Calculated properties

Crystal  Space group  System  Theory  Electron-phonon resistivity at 300 K [μΩ-cm]  measured
VMoAs2  P-3m1  on the lattice of VMoP2  PBEsol  18.7  -
RhCu  Amm2, no. 38  -  r²SCAN  34.2  -
fcc palladium  -  +1.5% biaxial strain in (111), no Poisson relaxation  r²SCAN  10.9  unstrained Pd (fcc, Fm-3m): resistivity 10.8 μΩ cm (273 K)
NbTi₂InB  P4/mmm, no. 123  -  PBEsol  84.0  -
YPd₄Ag  F4̄3m, no. 216  -  PBEsol  23.5  -
Ti₂WAl₉  Fmmm, no. 69  -  r²SCAN  25.7  -
BaZnAl3  I-4m2  -  r²SCAN  24.3  -
BaSrLi  I4mm, no. 107  -  PBEsol  49.1  -
BaAuSi  P6₃/mmc, no. 194  -  PBEsol  35.6  -
YAuNiGe₂  I4̄m2, no. 119  -  PBEsol  20.9  -
AuPd₃  I4/mmm, no. 139  -  PBEsol  10.1  -
CaRhSi₃  I4mm, no. 107  -  PBEsol  30.0  -